At the PBE level, TaSi (P63/mmc, #194) (remark: doubtful: it includes the strain energy of another functional's geometry) shows an E_form of 0.3 eV/atom.
At the r2SCAN+rVV10 level, MoCrO5S (Pm, #6) shows an E_form of -1.6 eV/atom.